KUS3 [Pnma] was studied in an independent-particle absorption spectrum (r2SCAN, shifted to HSE06's gap), where its computed absorption onset relative to the band gap equals 0.02 eV, its birefringence value (Δn) at λ = 589 nm equals 0.123 and its index of refraction n for 589 nm light equals 3.09. Rb3MgTiBr9 [P63] was studied in an independent-particle absorption spectrum (r2SCAN, shifted to HSE06's gap), where its computed absorption onset relative to the band gap equals 0.12 eV, its birefringence value (Δn) at λ = 589 nm equals 0.011 and its index of refraction n for 589 nm light equals 2.02.